First-principles data

We ran DFT-HSE06 on BaCu2O2 [I41/amd] and found that its calculated widest gap near the Fermi level is 2.608 eV and its calculated gap between filled and empty levels is 2.608 eV.
When Ge4SSeTe2 [R3m] is calculated with r2SCAN+rVV10, the calculated widest gap near the Fermi level is 0.399 eV and the calculated gap between filled and empty levels is 0.399 eV.